Calculated properties

When perovskite magnesium metagermanate (-1.5% uniaxial strain along [001]) is calculated with PBEsol, the average electron effective mass is 0.39 m_0.